First-principles data

Task: estimate the vdW-DF2 result for HN(CH3)2 on clean Pt(111) (coverage 0.94 per nm², intact).
Answer: shortest bond from adsorbate N to surface Pt 2.25 Å